formula	case	method	r(In–Br) for the bond being formed [Å]	Mayer bond order of the incipient In···Br bond
transition state for gas-phase ligand exchange between TiBr4 and In(CH3)3 to give Ti(CH3)Br3 and In(CH3)2Br	reaction path with 2S+1 = 1	ωB97X-D3(BJ)	2.84	0.20